Calculations on CoP3 (Im-3) with PBE (remark: doubtful) yield a density of electronic states g(E) within roughly 0.4 eV on either side of the Fermi level of 0.045 states/eV per atom.